With DFT-PBEsol, we obtain for In_Ti (q = 0) in Hf₂TiInN (P4/mmm) (relative to the pure elements, supercell of 30 atoms) a formation energy of 3.24 eV.